DFT results

[revPBE] monoclinic In₅GaPSbAs₄ (Cm) (remark: doubtful: it includes the strain energy of another functional's geometry): alloy formation enthalpy from the Cm parent compounds In₅GaPSb₅ and In₅GaPAs₅ = 15.28 meV atom⁻¹